Simulation summary

We ran DFT-PBEsol on CsLaTe2 [P63/mmc, No. 194] and found that its polycrystalline shear modulus in the Voigt-Reuss-Hill approximation is 14.14 GPa, its Hill Young's modulus E_H is 36.01 GPa, its single-crystal elastic constant C11 is 42.45 GPa and its single-crystal elastic constant C12 is 17.73 GPa.

When Sr4CdInAg8Ga6 [I-42m, No. 121] is calculated with PET-OMat-S (machine-learned potential), the polycrystalline shear modulus in the Voigt-Reuss-Hill approximation is 12.52 GPa, the Hill Young's modulus E_H is 34.58 GPa, the largest normal-mode wavenumber at the simulation cell's Brillouin-zone center is 175.0 1/cm, the ΔE_mix vs. P-4m2 Sr2InAg4Ga3 and P-4m2 Sr2CdAg4Ga3 is 0.098 meV atom⁻¹, the isotropic Poisson ratio (VRH) is 0.381 and the polycrystalline longitudinal sound velocity is 3.138 km s⁻¹.

We ran MACE-MPA-0 (machine-learned potential) on Nb6WPd [I4/mmm, No. 139] and found that its polycrystalline shear modulus in the Voigt-Reuss-Hill approximation is 48.55 GPa, its Hill Young's modulus E_H is 135.2 GPa, its single-crystal elastic constant C11 is 272.0 GPa, its single-crystal elastic constant C12 is 189.8 GPa, its single-crystal elastic constant C13 is 163.0 GPa and its single-crystal elastic constant C33 is 317.6 GPa.

When FeCoPd2Ni5 [Cm] is calculated with EAM (force field), the polycrystalline shear modulus in the Voigt-Reuss-Hill approximation is 55.51 GPa, the Hill Young's modulus E_H is 148.6 GPa, the largest normal-mode wavenumber at the simulation cell's Brillouin-zone center is 264.6 1/cm, the ΔE_mix vs. C2/m Co2Pd2Ni5 and C2/m Fe2Pd2Ni5 is -0.770 meV atom⁻¹, the isotropic Poisson ratio (VRH) is 0.339 and the polycrystalline longitudinal sound velocity is 4.885 km s⁻¹.